Calculated properties

1. diffusion of the pair of substitutional O and a vacancy on N sites along the Σ5 (210)[001] symmetric tilt grain boundary in rock-salt TiN: DFT (PBEsol) (remark: not checked against measurements) segregation energy relative to the same defect in bulk TiN (negative = favourable) -0.37 eV